Calculated properties

Compound  Symmetry  System  Theory  Shortest Ni···Ni pair distance d_min [angstrom]
Ga3NiFe8  #1  close pair  DFT-r2SCAN  2.737
Hf6NiPd5Ga6  P-6  middle pair  DFT-r2SCAN  3.872
NiSb7Te6  #12  close pair  DFT-PBEsol  4.199